DFT results

We ran r2SCAN on silver tin antimonide (Ag12Sn3Sb) [#25] (+1.6% uniaxial deformation along [001]) and found that its volume is 19.1 Å³/atom.